Ba3Sr2In3 (#71); r²SCAN; EFG tensor eigenvalue V_zz for Sr: 4.81 ×10²¹ V/m²; quadrupole asymmetry parameter for strontium: 0.04; unsigned quadrupole coupling constant (QCC) of Sr: 35.5 MHz; frequency of the uppermost Sr NQR line: 5.91 MHz